Computed values

Ru (ruthenium) (P63/mmc, hexagonal), substitutional Al-Al pair on Ru sites, 96-site supercell, pair separation 3.77 Å, lattice-site separation 3.79 Å, 4 common host neighbors
functional: DFT-r2SCAN
remark: this method missed its lab check on indium's pairs in Cu and Ag; the interaction reaches far, so further shells and periodic images may matter
pair binding energy (positive when binding is favorable): -0.007 eV

single Ir atom on suspended single-layer 1T-HfS2 with one V_S in the top face
functional: r2SCAN+rVV10
remark: this method missed its lab check
adsorption energy at the most stable site, relative to the isolated atom (positive = bound): 6.64 eV
E_TS − E_free atom for penetration through the sheet: -4.91 eV
energy of the Ir atom at its global minimum site, bulk Ir as reference: 0.94 eV
E_f of the penetration transition state (μ_Ir = bulk Ir): 2.67 eV
lowest-energy-site energy with respect to an adatom on the pristine monolayer: -1.78 eV
E_TS for penetration vs. adatom on the pristine sheet: -0.05 eV

single Sc atom on suspended single-layer 1H-WS2 with one V_S in the top face
functional: rev-vdW-DF2 on r2SCAN+rVV10 geometries
remark: the same calculation in r2SCAN+rVV10 missed its lab check
adsorption energy at the most stable site, relative to the isolated atom (positive = bound): 4.73 eV
E_TS − E_free atom for penetration through the sheet: 1.62 eV
lowest-energy-site energy with respect to an adatom on the pristine monolayer: -2.92 eV
E_TS for penetration vs. adatom on the pristine sheet: 3.43 eV

Al (aluminum) (Fm-3m, cubic), pair of hydrogen interstitials, 108-site cell, pair separation 1.99 Å, 2 common host neighbours, 4 Al neighbours for each H
functional: RPBE on rescaled r2SCAN geometries
remark: not checked against measurements; takes r2SCAN's k-mesh correction, which is too large for this functional
pair binding energy (positive when binding is favorable): 0.062 eV

one In atom on a free-standing 1H-MoS2 sheet with an O impurity on one S site of the upper surface
functional: HSE06+rVV10 on r2SCAN+rVV10 geometries
remark: the same calculation in r2SCAN+rVV10 missed its lab check
adsorption energy at the most stable site, relative to the isolated atom (positive = bound): 1.94 eV
E_TS − E_free atom for penetration through the sheet: 4.24 eV
lowest-energy-site energy with respect to an adatom on the pristine monolayer: -0.45 eV
E_TS for penetration vs. adatom on the pristine sheet: 5.73 eV

Ir (iridium) (Fm-3m, cubic), pair of nitrogen interstitials, 108 atoms in the defect-free supercell
functional: DFT-r2SCAN
remark: not checked against measurements; the interaction reaches far, so further shells and periodic images may matter
E_b of the most stable configuration found (E_b > 0 for attraction): 0.323 eV

isolated nickel atom on a free-standing hexagonal BN monolayer with a quadruple vacancy, formed by removing one N atom and the three atoms bonded to it
functional: RPBE on r2SCAN+rVV10 geometries
remark: the same calculation in r2SCAN+rVV10 missed its lab check
adsorption energy at the most stable site, relative to the isolated atom (positive = bound): 5.07 eV
E_TS − E_free atom for penetration through the sheet: -4.98 eV
lowest-energy-site energy with respect to an adatom on the pristine monolayer: -4.64 eV
E_TS for penetration vs. adatom on the pristine sheet: -4.55 eV

Mo (molybdenum) (Im-3m, cubic), Al_Mo-N_i pair, 108-site cell, d_pair = 2.37 Å, 2 host neighbors in common, CN(N–Mo) = 5
functional: PBEsol on rescaled r2SCAN geometries
remark: not checked against measurements; the interaction reaches far, so further shells and periodic images may matter
pair binding energy (positive when binding is favorable): -0.100 eV

one In atom on free-standing monolayer h-BN with a four-atom hole (one N and its three neighbours) whose 6 rim atoms are replaced by O
functional: rev-vdW-DF2 on r2SCAN+rVV10 geometries
remark: the same calculation in r2SCAN+rVV10 missed its lab check
adsorption energy at the most stable site, relative to the isolated atom (positive = bound): 0.43 eV
E_TS − E_free atom for penetration through the sheet: 0.54 eV
lowest-energy-site energy with respect to an adatom on the pristine monolayer: -0.14 eV
E_TS for penetration vs. adatom on the pristine sheet: 0.83 eV

one F atom on ML h-BN (freestanding, no defects)
functional: HSE06-D3(BJ) on r2SCAN+rVV10 geometries
remark: barely checked against measurements
adsorption energy at the most favorable site (isolated-atom reference, positive if exothermic): 1.09 eV
energy relative to ½ F2 (at its deepest site): -0.33 eV

one Sb atom on free-standing pristine monolayer 1H-NbS2
functional: r2SCAN+rVV10 on rev-vdW-DF2 geometries
remark: this method missed its lab check; noisy, as this method makes the sheet falsely magnetic
adsorption energy at the most stable site, relative to the isolated atom (positive = bound): 2.29 eV
E_TS − E_free atom for penetration through the sheet: 3.06 eV

single Ta atom on freestanding InSe monolayer with one Se vacancy in the top Se layer
functional: HSE06+rVV10 on r2SCAN+rVV10 geometries
remark: the same calculation in r2SCAN+rVV10 missed its lab check; a lower state that displaces an atom of the sheet isn't counted
adsorption energy at the most stable site, relative to the isolated atom (positive = bound): 5.10 eV
lowest-energy-site energy with respect to an adatom on the pristine monolayer: -0.75 eV

one Mg atom on a free-standing pristine TaS2 monolayer with the trigonal prismatic 1H structure
functional: r2SCAN+rVV10 on rev-vdW-DF2 geometries
remark: this method missed its lab check; noisy, as this method makes the sheet falsely magnetic
adsorption energy at the most stable site, relative to the isolated atom (positive = bound): 2.67 eV
E_TS − E_free atom for penetration through the sheet: 1.80 eV

one Pt atom on free-standing monolayer 1H-MoS2 with one Mo vacancy
functional: r2SCAN+rVV10
remark: this method missed its lab check
adsorption energy at the most stable site, relative to the isolated atom (positive = bound): 8.67 eV
E_TS − E_free atom for penetration through the sheet: -7.82 eV
energy of the Pt atom at its global minimum site, bulk Pt as reference: -2.56 eV
E_f of the penetration transition state (μ_Pt = bulk Pt): -1.71 eV
lowest-energy-site energy with respect to an adatom on the pristine monolayer: -5.56 eV
E_TS for penetration vs. adatom on the pristine sheet: -4.71 eV

Cu (Fm-3m), Mg-O pair (Mg on Cu's site and interstitial O), 108-site supercell, 1.90 Å apart, sharing 4 host neighbours, O beside 5 Cu
functional: DFT-r2SCAN
remark: not checked against measurements
pair binding energy (positive when binding is favorable): 0.794 eV

one Bi atom on substrate-free monolayer 1H-WSe2 with a W-centred vacancy including three of its first-shell Se atoms (cut from the top face)
functional: rev-vdW-DF2 on r2SCAN+rVV10 geometries
remark: the same calculation in r2SCAN+rVV10 missed its lab check
adsorption energy at the most stable site, relative to the isolated atom (positive = bound): 2.62 eV
E_TS − E_free atom for penetration through the sheet: -1.29 eV
lowest-energy-site energy with respect to an adatom on the pristine monolayer: -2.29 eV
E_TS for penetration vs. adatom on the pristine sheet: -0.96 eV

Na adatom on free-standing graphene with a divacancy having 4 edge C atoms substituted by N
functional: rev-vdW-DF2 on r2SCAN+rVV10 geometries
remark: the same calculation in r2SCAN+rVV10 missed its lab check
adsorption energy at the most stable site, relative to the isolated atom (positive = bound): 3.29 eV
E_TS − E_free atom for penetration through the sheet: -2.28 eV
lowest-energy-site energy with respect to an adatom on the pristine monolayer: -2.58 eV
E_TS for penetration vs. adatom on the pristine sheet: -1.57 eV

one Zn atom on free-standing monolayer 1H-TaS2 with O in place of one S of the upper face
functional: RPBE on rev-vdW-DF2 geometries
remark: the same calculation in r2SCAN+rVV10 missed its lab check
adsorption energy at the most stable site, relative to the isolated atom (positive = bound): 0.35 eV
E_TS − E_free atom for penetration through the sheet: 2.93 eV
lowest-energy-site energy with respect to an adatom on the pristine monolayer: -0.09 eV
E_TS for penetration vs. adatom on the pristine sheet: 3.19 eV

one potassium atom on an unsupported 1H-WS2 monolayer with two neighbouring sulfur vacancies on the upper side
functional: r2SCAN+rVV10
remark: this method missed its lab check
adsorption energy at the most stable site, relative to the isolated atom (positive = bound): 2.90 eV
E_TS − E_free atom for penetration through the sheet: 7.07 eV
energy of the K atom at its global minimum site, bulk K as reference: -1.98 eV
E_f of the penetration transition state (μ_K = bulk K): 7.99 eV
lowest-energy-site energy with respect to an adatom on the pristine monolayer: -1.42 eV
E_TS for penetration vs. adatom on the pristine sheet: 8.55 eV

CuAl2 (I4/mcm), Ti-Ti pair (Ti on Al's site), θ phase structure, 96-site supercell, 3.37 Å apart, on lattice sites 3.19 Å apart, sharing 4 host neighbours
functional: RPBE on rescaled r2SCAN geometries
remark: not checked against measurements; may not be converged with the k-mesh
pair binding energy (positive when binding is favorable): 0.063 eV

single Pd atom on suspended single-layer 1H-NbS2 with one V_S in the top face
functional: r2SCAN+rVV10 on rev-vdW-DF2 geometries
remark: this method missed its lab check; noisy, as this method makes the sheet falsely magnetic
adsorption energy at the most stable site, relative to the isolated atom (positive = bound): 4.03 eV
E_TS − E_free atom for penetration through the sheet: -1.91 eV
lowest-energy-site energy with respect to an adatom on the pristine monolayer: -0.73 eV
E_TS for penetration vs. adatom on the pristine sheet: 1.39 eV

one Au adatom on freestanding intact graphene with the in-plane lattice expanded by 4% biaxially
functional: RPBE on r2SCAN+rVV10 geometries
remark: the same calculation in r2SCAN+rVV10 missed its lab check
adsorption energy at the most stable site, relative to the isolated atom (positive = bound): -0.16 eV
E_TS − E_free atom for penetration through the sheet: 9.55 eV

single Pb atom on freestanding pristine monolayer GaSe
functional: HSE06+rVV10 on r2SCAN+rVV10 geometries
remark: the same calculation in r2SCAN+rVV10 missed its lab check
adsorption energy at the most stable site, relative to the isolated atom (positive = bound): 0.80 eV

single Pt atom on suspended single-layer 1H-NbS2 with one V_S in the top face
functional: RPBE on rev-vdW-DF2 geometries
remark: the same calculation in r2SCAN+rVV10 missed its lab check
adsorption energy at the most stable site, relative to the isolated atom (positive = bound): 4.66 eV
E_TS − E_free atom for penetration through the sheet: -2.51 eV
lowest-energy-site energy with respect to an adatom on the pristine monolayer: -1.38 eV
E_TS for penetration vs. adatom on the pristine sheet: 0.78 eV

single Rh atom on suspended single-layer 1H-MoSe2 with one V_Se in the top face
functional: RPBE on r2SCAN+rVV10 geometries
remark: the same calculation in r2SCAN+rVV10 missed its lab check
adsorption energy at the most stable site, relative to the isolated atom (positive = bound): 3.97 eV
E_TS − E_free atom for penetration through the sheet: -0.76 eV
lowest-energy-site energy with respect to an adatom on the pristine monolayer: -1.86 eV
E_TS for penetration vs. adatom on the pristine sheet: 1.35 eV

single Mg atom on suspended single-layer 1H-WSe2 with one V_Se in the top face
functional: HSE06+rVV10 on r2SCAN+rVV10 geometries
remark: the same calculation in r2SCAN+rVV10 missed its lab check
adsorption energy at the most stable site, relative to the isolated atom (positive = bound): 1.64 eV
lowest-energy-site energy with respect to an adatom on the pristine monolayer: -1.34 eV

one Ru atom on suspended single-layer 1H-MoSe2 with a vacancy cluster of one Mo plus its six nearest-neighbour Se atoms
functional: r2SCAN+rVV10
remark: this method missed its lab check; includes a lasting relaxation of the sheet; the empty opening is metastable; a lower state that displaces an atom of the sheet isn't counted
adsorption energy at the most stable site, relative to the isolated atom (positive = bound): 6.55 eV
energy of the Ru atom at its global minimum site, bulk Ru as reference: 0.13 eV
lowest-energy-site energy with respect to an adatom on the pristine monolayer: -4.08 eV

one Ru atom on free-standing monolayer 1H-WS2 with two neighbouring S vacancies in the upper face
functional: r2SCAN+rVV10
remark: this method missed its lab check
adsorption energy at the most stable site, relative to the isolated atom (positive = bound): 5.11 eV
E_TS − E_free atom for penetration through the sheet: -1.47 eV
energy of the Ru atom at its global minimum site, bulk Ru as reference: 1.56 eV
E_f of the penetration transition state (μ_Ru = bulk Ru): 5.20 eV
lowest-energy-site energy with respect to an adatom on the pristine monolayer: -2.59 eV
E_TS for penetration vs. adatom on the pristine sheet: 1.06 eV

Pd adatom on freestanding pristine 1H-WSe2 monolayer, biaxially stretched by 4%
functional: rev-vdW-DF2 on r2SCAN+rVV10 geometries
remark: the same calculation in r2SCAN+rVV10 missed its lab check
adsorption energy at the most stable site, relative to the isolated atom (positive = bound): 2.23 eV
E_TS − E_free atom for penetration through the sheet: -0.01 eV

one Zn atom on a free-standing pristine WS2 monolayer with the trigonal prismatic 1H structure
functional: RPBE on r2SCAN+rVV10 geometries
remark: the same calculation in r2SCAN+rVV10 missed its lab check
adsorption energy at the most stable site, relative to the isolated atom (positive = bound): -0.13 eV
E_TS − E_free atom for penetration through the sheet: 7.38 eV

one F atom on free-standing pristine monolayer 1H-WS2
functional: r2SCAN+rVV10
remark: barely checked against measurements
adsorption energy at the most favorable site (isolated-atom reference, positive if exothermic): 1.31 eV
energy relative to ½ F2 (at its deepest site): -0.47 eV

one Pd atom on free-standing graphene with a single C vacancy, at 6% biaxial tension
functional: r2SCAN+rVV10
remark: this method missed its lab check
adsorption energy at the most stable site, relative to the isolated atom (positive = bound): 6.60 eV
E_TS − E_free atom for penetration through the sheet: -5.42 eV
energy of the Pd atom at its global minimum site, bulk Pd as reference: -2.16 eV
E_f of the penetration transition state (μ_Pd = bulk Pd): -0.99 eV
lowest-energy-site energy with respect to an adatom on the pristine monolayer: -4.65 eV
E_TS for penetration vs. adatom on the pristine sheet: -3.48 eV